When PbCdSe2 in #156 is calculated with DFT (LDA), the mean electron mass is 0.32 m_e.
When C4HN5 in P21/c (+2.4% biaxial strain in the (010) plane) is calculated with rVV10, the mean electron mass is 2.81 m_e.
We ran DFT-HSE06 on CuV2O6 in #2 (uniaxial strain ∥ [001]: -1%) (remark: doubtful) and found that its mean electron mass is 2.35 m_e.
We ran DFT-r2SCAN on ordered Ga0.2Al0.8P0.4Sb0.5As0.1 in #5 (biaxially strained by +2% in the (001) plane, cell otherwise fixed) and found that its mean electron mass is 0.18 m_e.
We ran TASK on ilmenite-type ZnSnO3 in R-3 (-3% uniaxial strain along [0001]) and found that its mean electron mass is 0.26 m_e.
We ran HSE06+D3 on C10H4N4S4 in #14 (4 GPa) and found that its mean electron mass is 2.94 m_e.
We ran DFT-PBEsol on Ca4PbBi2O2 in #25 and found that its mean electron mass is 0.23 m_e.
We ran MGGAC on Ba4Sr3MgSn4 in Pm and found that its mean electron mass is 0.27 m_e.
We ran DFT-PBEsol on ordered Mg0.5Zn0.5O in #156 (uniaxial strain ∥ [11-20]: -1.5%) and found that its mean electron mass is 0.25 m_e.
When LuGaB2O6 in R-3 (-3% biaxial strain in the (0001) plane) is calculated with DFT-PBEsol, the mean electron mass is 0.58 m_e.
When LiZnBN2 in #119 is calculated with DFT-PBEsol, the mean electron mass is 0.44 m_e.
We ran LMBJ on Li2YScTe4 in #10 (remark: doubtful) and found that its mean electron mass is 0.48 m_e.
We ran WC on Mg2CdSe2Te in Cmc21 and found that its mean electron mass is 0.15 m_e.
We ran rev-vdW-DF2 on CaS2C2O6Cl6 in #148 and found that its mean electron mass is 1.58 m_e.
When SrPb2Te2Se in #71 is calculated with DFT (LDA), the mean electron mass is 0.18 m_e.
When ordered MgS0.375Se0.5Te0.125 in #123 is calculated with DFT-r2SCAN, the mean electron mass is 0.39 m_e.
When HgGa2O2Se2 in #1 is calculated with DFT-HSE06, the mean electron mass is 0.18 m_e.
When BiAs3Se6 in #11 ((001)-plane biaxial strain: +0.75%) is calculated with DFT-PBEsol, the mean electron mass is 0.14 m_e.
When C14H12F12I2N2 in #2 (4 GPa) is calculated with SCAN+rVV10 (remark: doubtful), the mean electron mass is 6.67 m_e.
We ran DFT-r2SCAN on Au2CdSnS4 in #31 (fixed Au2CdGeS4 cell) and found that its mean electron mass is 0.44 m_e.
We ran HSE06+D3(BJ) on C4H16Cl6N2Pt in #71 (-2.4% uniaxial deformation along [100], cell otherwise fixed) (remark: doubtful) and found that its mean electron mass is 1.39 m_e.
We ran DFT-PBEsol on cubic perovskite AgTaO3 and found that its mean electron mass is 0.32 m_e.
We ran r2SCAN+D3(BJ) on Y2GeBr2 in #164 and found that its mean electron mass is 0.31 m_e.
We ran DFT-PBEsol on InGaO3 in #169 (uniaxial strain ∥ [0001]: -3%) and found that its mean electron mass is 0.32 m_e.